Computed values

Crystal  Symmetry  System  Method  Computed bandgap [eV]
GaB3N2As2  Pmm2  at 6 GPa  rVV10  0.28